Simulation summary

Within r2SCAN+rVV10, Rb$_2$VTe$_2$S (P$\bar{1}$) is found to have a hole mass (at 10° from a) of 6.2 m_e, a hole mass (at 19° from [01−1]) of 16 m_e and a hole mass (at 12° from [1−1−1]) of 27 m_e.